r²SCAN predicts that the (1 0 1) surface of ZrInAl2 [P4/mmm, No. 123] has a work function of 4.04 eV.
HSE gives Mg2TeS [P-4m2, No. 115] a complexity factor of the holes in HSE06 of 1.2, a hole mass in HSE06, in the lightest direction of 0.50 mₑ, a hole mass in HSE06, in the heaviest direction of 2.37 mₑ, a least vertical distance from the holes' band to the next, near its edge, in HSE06 of 0.32 eV, an assured complexity factor of the holes in HSE06 of 1.1 and an assured density-of-states mass of the holes in HSE06 of 0.70 mₑ.
r²SCAN predicts that Y9C3O2NF6 [Cm, No. 8] has a net moment of 0.00 μB per atom.
G0W0 with spin-orbit coupling gives MgTe2 [Pnnm, No. 58] a computed band gap of 1.79 eV.